{"compound": "Al2SeS", "space_group": "P-6m2", "method": "SevenNet-l3i5+D3(BJ) (machine-learned potential)", "volume [Å³/atom]": 23}
{"compound": "Zr3TiZn8", "space_group": "R3m", "method": "r²SCAN", "volume [Å³/atom]": 16}